Computed values

DFT-r2SCAN run on mackinawite (FeS) in P4/nmm, tetragonal finished: crystallographic density Dx = 3.74 g/cm^3, energy above the lowest-energy combination of other phases = -47 meV/atom, cohesive energy = 4.36 eV per atom; vs expt.: density = 4.3 g/cm³ (mackinawite, natural mineral, minor Ni, calculated from X-ray cell); FeS (phase not stated): cohesive energy = 792 kJ/mol (heats of formation)
DFT-r2SCAN run on orthorhombic Li5PSe4Cl2 in Amm2, orthorhombic finished: crystallographic density Dx = 3.02 g/cm^3, energy above the lowest-energy combination of other phases = 12 meV/atom, cohesive energy = 3.28 eV per atom
optB86b-vdW run on SnI2 in Pmma finished: crystallographic density Dx = 5.02 g/cm^3, energy above the lowest-energy combination of other phases = 20 meV/atom; vs expt.: SnI2 (C2/m): density = 5.29 g/cm³
DFT-r2SCAN run on YSi in Pnma finished: crystallographic density Dx = 4.30 g/cm^3, cohesive energy = 5.03 eV per atom, electronic density of states at the Fermi level N(EF) = 0.454 per eV per atom; vs expt.: YSi (Cmcm): density = 4.53 g/cm³ (X-ray)
DFT-r2SCAN run on tetragonal ThMgSn in I4/mmm, tetragonal finished: crystallographic density Dx = 7.63 g/cm^3, energy above the lowest-energy combination of other phases = -77 meV/atom, cohesive energy = 4.17 eV per atom, electronic density of states at the Fermi level N(EF) = 0.37 per eV per atom
DFT-r2SCAN run on hexagonal CaCdSn in P-62m, hexagonal finished: crystallographic density Dx = 5.67 g/cm^3, energy above the lowest-energy combination of other phases = 14 meV/atom, cohesive energy = 2.72 eV per atom, electronic density of states at the Fermi level N(EF) = 0.11 per eV per atom
r2SCAN+rVV10 run on monoclinic K2WO4 in C2/m, monoclinic finished: crystallographic density Dx = 4.36 g/cm^3, energy above the lowest-energy combination of other phases = -88 meV/atom, cohesive energy = 5.48 eV per atom; vs expt.: density = 4.208 g/cm³ (monoclinic)
r2SCAN+U run on LiNi2FeO4 in Imma finished: crystallographic density Dx = 5.65 g/cm^3, energy above the lowest-energy combination of other phases = 30 meV/atom